hybrid DFT (HSE06) run on YOBr [P4/nmm] finished: calculated band gap = 5.64 eV
r2SCAN+rVV10 run on Cs2CaSnCl6 [Fm-3m] finished: calculated band gap = 3.89 eV
hybrid DFT (HSE06) run on RbGeI3 [Pna2_1] finished: calculated band gap = 1.96 eV
hybrid DFT (HSE06) run on LaLuO3 [R3c] finished: calculated band gap = 5.80 eV; vs expt.: LaLuO3 (perovskite, Pnma): optical gap = 5.6 eV